When the Sc-Ir-Tl compound Sc3Ir2Tl (space group P4/mmm, no. 123) is calculated with HISS, the calculated band gap is 0.00 eV. We ran TASK on Cs2SrCdBi2 (space group P-4m2) (on the lattice of Cs2SrMgBi2) and found that its calculated band gap is 1.20 eV. When POFCl2 (space group P21/c) (at 4 GPa) is calculated with MS0, the calculated band gap is 6.25 eV. When the Mg-Sn-Cu compound MgSnCu4 (space group F-43m, no. 216) is calculated with r2SCAN meta-GGA, the calculated band gap is 0.00 eV.